an O vacancy decorated with 2 F near the interface of amorphous SiO2 on amorphous InGaZnO4 (model no. 2) (0.5 Å into the a-InGaZnO4 from interface 1) was studied in DFT-HSE06 (remark: one site in one model; includes a wider rearrangement of the stack; a lower structure may be missing; not checked against measurements), where its EB (bound if positive) relative to 2 separate interstitial F atoms at 5.4 Å in a-SiO2, for EF = E_VBM(a-InGaZnO4) equals 2.23 eV, its F binding energy, positive when bound, referenced to 2 separate F_i 5.4 Å into a-SiO2, EF at mid-gap of a-InGaZnO4 equals 4.85 eV and its EB (bound if positive) relative to 2 separate interstitial F atoms at 5.4 Å in a-SiO2, for EF = E_CBM(a-InGaZnO4) equals 6.16 eV.